First-principles data

MoUO4F4 (#150) was studied in r2SCAN+rVV10, where its magnetic moment per atom equals 0.00 μB per atom.

CeP (Fm-3m) was studied in r2SCAN+rVV10, where its magnetic moment per atom equals 0.44 μB per atom.

Within r²SCAN, Ni3Si5As (#44) is found to have a magnetic moment per atom of 0.00 μB per atom.

ordered Cs0.5Na0.5Pd2P2 (#38) was studied in r²SCAN, where its magnetic moment per atom equals 0.00 μB per atom.